crystal	space group	case	functional	result
Ba₁₀Cu₅O₁₇	Immm	-	r2SCAN	V/N 16.1 Å³/atom
elpasolite Cs₂NaYF₆	Fm3̄m	gap: HSE06, wavelength: 193, thickness: 500	r2SCAN+rVV10 with independent particles and HSE06's gap, at long wavelengths	long-wavelength refractive index (IPA) 1.51; long-wavelength birefringence in the independent-particle approximation 0.000
B2 TiBe	-	-	r2SCAN+DMFT at 600 K with a fixed double counting, paramagnetic	charge gap of the paramagnetic DMFT solution 0.0 eV; effective mass enhancement from dynamical mean-field theory 1.17; instantaneous local moment (DFT+DMFT) 1.675 μB
MgAl₂SiN₄	I4̄2m	-	r2SCANh	calculated band gap 4.52 eV